AgIrF<sub>6</sub> (C2/m, #12) was studied in r2SCAN meta-GGA, where its average Bader volume of Ag equals 18.9 Å3, its average Bader volume of Ir equals 11.1 Å3 and its average Bader volume of F equals 14.8 Å3.